Ba3CaRu4O12 (Amm2) | MS-PBEl (remark: doubtful: it includes the strain energy of another functional's geometry) | E_mix (ref. CaRuO3 and BaRuO3, both Pnma) 14.83 meV atom⁻¹